First-principles data

When Y4SiO8 (C2/m, monoclinic) (at a pressure of 6 GPa) is calculated with r2SCAN (remark: doubtful), the hole mass (harmonic mean over directions) is 3.709 m_e.
When BiBr3 (P21/c, monoclinic) ([010] axis strained by +1%, remaining dimensions unchanged) is calculated with rev-vdW-DF2 (remark: doubtful), the hole mass (harmonic mean over directions) is 2.788 m_e.